Q: What does DFT-HSE06 give for the (100) surface of In2AlNAs2 [I-4m2] (5.9 Å film)?
A: The CBM depth below vacuum is 4.37 eV.

Task: estimate the MS2 result for the rhombohedral Mg₂Pb₃S₃Se₂(112̄0) surface [R3m, #160] (6.0 Å slab).
Answer: CBM depth below vacuum 4.16 eV

Q: What does DFT-HSE06 give for the (010) surface of Ag2SnSe3 [Cmc21] (7.3 Å film)?
A: The CBM depth below vacuum is 4.36 eV.

Task: estimate the DFT-r2SCAN result for the monoclinic ordered Cd₀.₆Hg₀.₄S₀.₆Se₀.₄(100) surface [C2, #5] (4.7 Å slab).
Answer: CBM depth below vacuum 3.75 eV

Task: estimate the DFT-r2SCAN result for the monoclinic Pb₄SnSe₂Te₃(010) surface [C2/m, #12] (8.9 Å slab).
Answer: CBM depth below vacuum 3.65 eV

Q: What does HSE03 give for the monoclinic Li₂PbGeS₃Se(010) surface [Cm, #8] (9.2 Å slab)?
A: The CBM depth below vacuum is 2.93 eV.

Task: estimate the MS2 result for a neutral Zr monovacancy (V_Zr) in a sheet of Zr₂TiS₆ (cell size N_atoms = 27) (remark: doubtful).
Answer: CBM depth below vacuum 5.47 eV

Task: estimate the r²SCAN+D3(BJ) result for an ultrathin sheet of rhombohedral ZnTe [R3̄m, #166] (thickness 1 layer).
Answer: CBM depth below vacuum 3.86 eV
When ZnTe (zincblende, F-43m) is measured, the electron affinity is 3.53 eV (300 K).

Q: What does DFT-HSE06 give for the cubic Rb₂KCoH₆(110) surface [Fm3̄m, #225] (8.8 Å slab)?
A: The CBM depth below vacuum is 1.58 eV.

Q: What does DFT-r2SCAN give for a (010) slab of Sr₂Zn₃O₅ (around 8 Å in thickness, indices relative to the ordered structure's axes, outermost Zn exchanged for Cd)?
A: The CBM depth below vacuum is 2.80 eV.

Task: estimate the N12-SX result for the tetragonal CdS(110) surface [P4₂/mnm, #136] (12.5 Å slab).
Answer: CBM depth below vacuum 4.73 eV
As measured, CdS (P63mc) has an electron affinity of 4.5 eV.

Q: What does DFT-r2SCAN give for the rhombohedral Cs₂InBiI₆(101̄0) surface [R3̄, #148] (7.7 Å slab)?
A: The CBM depth below vacuum is 3.90 eV.

Task: estimate the HSEsol result for the (100) surface of CaMgBi [I4/mmm] (4.5 Å film) (remark: doubtful: this k-mesh is coarse for a metal).
Answer: CBM depth below vacuum 3.20 eV

Task: estimate the DFT-PBEsol result for the trigonal CsMgTlCl₆(112̄0) surface [P312, #149] (9.9 Å slab).
Answer: CBM depth below vacuum 5.16 eV

Task: estimate the DFT-r2SCAN result for the orthorhombic Cu₂O₃(010) surface [Fdd2, #43] (14.9 Å slab).
Answer: CBM depth below vacuum 6.80 eV

Task: estimate the DFT-r2SCAN result for the hexagonal CdO(0001) surface [P6₃/m, #176] (5.6 Å slab).
Answer: CBM depth below vacuum 4.37 eV

Task: estimate the DFT-r2SCAN result for the trigonal RaGaAs(112̄0) surface [P3m1, #156] (8.7 Å slab).
Answer: CBM depth below vacuum 2.79 eV

Q: What does r²SCAN+rVV10 give for a sheet of WSeTe [Pmmn] (2 layers)?
A: The CBM depth below vacuum is 3.80 eV.

Q: What does mBEEF give for the trigonal BaRhO₆I(112̄0) surface [P312, #149] (10.5 Å slab)?
A: The CBM depth below vacuum is 4.71 eV.

Q: What does r²SCAN+D3(BJ) give for the trigonal ordered Mg₀.₂₅Cd₀.₅Zn₀.₂₅Se(112̄0) surface [P3m1, #156] (6.3 Å slab)?
A: The CBM depth below vacuum is 3.66 eV.

Q: What does r²SCAN+rVV10 give for the orthorhombic ordered Mg₀.₂₅Zn₀.₇₅O(010) surface [Cmcm, #63] (7.8 Å slab)?
A: The CBM depth below vacuum is 4.49 eV.

Task: estimate the DFT-HSE06 result for the (0001) surface of SrAg2S2 [P-3m1] (13.8 Å film).
Answer: CBM depth below vacuum 3.24 eV

Task: estimate the r²SCAN+D4+SOC result for the rhombohedral LaOH(112̄0) surface [R3̄m, #166] (10.0 Å slab).
Answer: CBM depth below vacuum 1.05 eV

Task: estimate the DFT-PBEsol result for the tetragonal MgBeSe₂(110) surface [I4̄2d, #122] (10.0 Å slab).
Answer: CBM depth below vacuum 3.31 eV